Computed values

HSE06+SOC gives holes in GeSb2Te4 (space group R3m) a highest power factor normalised by the relaxation time at 600 K with a Seebeck coefficient of magnitude no less than 100 microvolts per K of 12 ×10¹⁰ W/(m K² s) and a highest power factor normalised by the relaxation time at 900 K with a Seebeck coefficient of magnitude no less than 100 microvolts per K of 22 ×10¹⁰ W/(m K² s).

HSE06+SOC gives holes in Ba2ZrSe2S2 (space group I4/mmm) a thermopower at 600 K for a doping level of 1e+18 cm⁻³ of 663 μV K⁻¹, a thermopower at 600 K for a doping level of 1e+19 cm⁻³ of 466 μV K⁻¹, a thermopower at 600 K for a doping level of 1e+20 cm⁻³ of 281 μV K⁻¹ and a thermopower at 600 K for a doping level of 1e+21 cm⁻³ of 124 μV K⁻¹.

r2SCAN meta-GGA gives TaW3 (space group P2/m) a mean on-site interatomic force constant (IFC) for Ta of 316 N/m and a mean on-site interatomic force constant (IFC) for W of 294 N/m.

r2SCAN+SOC predicts that electrons in KAuS (space group Cmcm) has a thermopower at 600 K for a doping level of 1e+18 cm⁻³ of -537 μV K⁻¹, a thermopower at 600 K for a doping level of 1e+19 cm⁻³ of -340 μV K⁻¹, a thermopower at 600 K for a doping level of 1e+20 cm⁻³ of -156 μV K⁻¹ and a thermopower at 600 K for a doping level of 1e+21 cm⁻³ of -68 μV K⁻¹.

r2SCAN and r2SCAN+rVV10 predicts that Cd2Sn2AsP3 (space group C2) has a static k value of 14.1.

HSE06+SOC predicts that electron transport in cesium hexafluorogermanate (space group Fm-3m) has a thermopower at 300 K for a doping level of 1e+18 cm⁻³ of -419 μV K⁻¹, a thermopower at 300 K for a doping level of 1e+19 cm⁻³ of -227 μV K⁻¹ and a thermopower at 300 K for a doping level of 1e+20 cm⁻³ of -76 μV K⁻¹.

r2SCAN+SOC predicts that electron transport in chalcopyrite copper indium telluride (remark: The undoped crystal's own electrons and holes change the coefficient by 10 μV/K or more up to 10¹⁸ per cm³ at 600 K and up to 10¹⁹ at 900 K, and the second set's often at heavier doping and lower temperature too. Those values hang on the gap, and on giving electrons and holes the same relaxation time. r2SCAN usually makes a gap too narrow. HSE06 gives these bands a gap of 0.80 eV) has a highest power factor normalised by the relaxation time at 300 K with a Seebeck coefficient of magnitude no less than 100 microvolts per K of 0.77 ×10¹⁰ W/(m K² s).

r2SCAN meta-GGA predicts that ThPd2Si2 (space group I4/mmm) has a plasma energy ħω_p along a of 4.4 eV and a Drude plasma energy ħω_p in the c direction of 5.9 eV.

r2SCAN meta-GGA gives SrRh4Si3 (space group P4/mmm) a one-dimensional rms displacement of Sr atoms at 298 K of 0.079 Å, a one-dimensional rms displacement of Rh atoms at 298 K of 0.067 Å and a one-dimensional rms displacement of Si atoms at 298 K of 0.076 Å.

r2SCAN+SOC gives NbRhGe (space group Pnma) (remark: The undoped crystal's own electrons and holes change the coefficient by 10 μV/K or more up to 10²¹ per cm³ at 300 K, up to 10²¹ at 600 K and up to 10²¹ at 900 K, and the second set's often at heavier doping and lower temperature too. Those values hang on the overlap, and on giving electrons and holes the same relaxation time. HSE06 gives these bands no gap) an undoped electrical conductivity over relaxation time at 300 K of 49 ×10¹⁸ per Ω m s, an undoped electrical conductivity over relaxation time at 600 K of 52 ×10¹⁸ per Ω m s and an undoped electrical conductivity over relaxation time at 900 K of 57 ×10¹⁸ per Ω m s.

r2SCAN meta-GGA gives Sr4MgRe2O12 (space group R-3m) a calculated minimum vertical gap between the valence and conduction bands of 2.31 eV and a calculated Eg (with SOC) of 2.21 eV.

r2SCAN meta-GGA predicts that ordered AlSb0.125As0.875 (space group F-43m) has a mean coefficient of linear thermal expansion at 100 K of 1.0 ppm/°C, a mean coefficient of linear thermal expansion at 200 K of 3.7 ppm/°C, a mean coefficient of linear thermal expansion at 300 K of 4.7 ppm/°C, a mean coefficient of linear thermal expansion at 400 K of 5.2 ppm/°C, a mean coefficient of linear thermal expansion at 500 K of 5.4 ppm/°C and a mean coefficient of linear thermal expansion at 700 K of 5.6 ppm/°C.

PBEsol+SOC predicts that AuCd-type MoIr has a bulk resistivity at room temperature of 12.0 μΩ-cm.

HSE06+SOC predicts that mobile holes (h⁺) in hexagonal zinc telluride (space group P63mc) has a thermopower at 300 K for a doping level of 1e+18 cm⁻³ of 393 μV K⁻¹, a thermopower at 300 K for a doping level of 1e+19 cm⁻³ of 215 μV K⁻¹, a thermopower at 300 K for a doping level of 1e+20 cm⁻³ of 100 μV K⁻¹ and a thermopower at 300 K for a doping level of 1e+21 cm⁻³ of 25 μV K⁻¹.

HSE06 hybrid DFT gives MgZn2F6 (space group P42/mnm) a high-frequency dielectric constant of 2.17, a refractive index of 1.47, a birefringence Δn of 0.026, a reflectance in the transparent region below the gap of 0.036 and a high-frequency polarizability α∞ of 6.80 Å³ per formula unit.

r2SCAN meta-GGA gives Mg3WN4 (space group Pmn21) (300 K) a κL,a of 39 W m-1 K-1, a lattice thermal conductivity κl in the b direction of 32 W m-1 K-1 and a κL,c of 42 W m-1 K-1.